{"formula": "Ti6RhCu", "sg": "I4/mmm", "case": "(100) surface, 8.5 Å film", "xc": "PET-MAD-S 1.6 (machine-learned potential)", "surface energy [J/m²]": 2.0}
{"formula": "Hf₃Se₃Te₅Zr", "sg": "P3m1", "xc": "r²SCAN+D3(BJ)", "lattice constant a [Å]": 3.895, "lattice constant c [Å]": 26.28}
{"formula": "ScMnRh2", "sg": "Fm-3m", "xc": "GGA-PBEsol", "elastic constant C12 [GPa]": 131.6, "elastic constant C44 [GPa]": 81.48, "largest spin moment on one atom [μB]": 3.657, "Poisson's ratio (Hill average)": 0.315, "longitudinal speed of sound in a polycrystal [km/s]": 5.598, "transverse speed of sound in a polycrystal [km/s]": 2.910}
{"formula": "Pd2AuSn", "sg": "P4/mmm", "case": "neutral Sn vacancy, 32-atom cell, from the pure elements", "xc": "PET-OMat-S (machine-learned potential)", "formation energy [eV]": 1.1}
{"formula": "Y2Ni3ZnGa4", "sg": "P-4m2", "xc": "GGA-PBEsol", "density of states within about 0.4 eV of the Fermi level [states/eV per atom]": 0.619}
{"formula": "MgSc2N", "sg": "P63/mmc", "xc": "r²SCAN+rVV10", "density of states within about 0.2 eV of the Fermi level [states/eV per atom]": 0.927}
{"formula": "AlInPt₄Y₂", "sg": "P3̄m1", "case": "(101̄0) face, film thickness 7.7 Å", "xc": "GGA-PBEsol", "work function [eV]": 3.9}
{"formula": "GeLi₂O₄Zn", "sg": "Pmn2₁", "case": "(110) face, film thickness 8.2 Å", "xc": "MACE-MPA-0 (machine-learned potential)", "surface energy [J/m²]": 0.7}
{"formula": "AlIn₅P₄Sb₂", "sg": "P1", "case": "Ge dopant on an In site (Ge(In)) (site 1 of 5), sublattice concentration 1/20", "xc": "PET-OMat-S+D3(BJ) (machine-learned potential)", "substitution energy [eV]": 0.1}
{"formula": "IPSrZr", "sg": "R3m", "xc": "GGA-PBEsol", "density of states within about 0.2 eV of the Fermi level [states/eV per atom]": 0.447, "mean Fermi velocity [10⁵ m/s]": 1.936}
{"formula": "O₄PtSn", "sg": "I4₁md", "xc": "HSEsol", "calculated widest gap near the Fermi level [eV]": 2.518, "calculated gap between filled and empty levels [eV]": 2.518}
{"formula": "V3Rh2Pt", "sg": "P4/mmm", "case": "(110) surface, 7.6 Å film", "xc": "HSE", "remark": "doubtful: it includes the strain energy of another functional's geometry", "surface energy [J/m²]": 2.8}
{"formula": "BiO₄Sc", "sg": "Cmmm", "case": "Cd dopant on a Sc site (Cd(Sc)), sublattice concentration 1/4", "xc": "r²SCAN+rVV10", "net spin moment of the cell [μB]": 1, "largest spin moment on one atom [μB]": 0.133}
{"formula": "Rh₅Si₃", "sg": "Pbam", "xc": "DFT-LDA", "remark": "doubtful: it includes the strain energy of another functional's geometry", "formation energy [eV per atom]": -0.8}
{"formula": "Hf₂N₂O", "sg": "C2/m", "xc": "GGA-PBEsol", "formation energy [eV per atom]": -2.3}
{"formula": "CrI3", "sg": "P-31m", "case": "neutral I vacancy, 24-atom cell", "xc": "MS1", "net spin moment of the cell [μB]": 19, "largest spin moment on one atom [μB]": 3.436}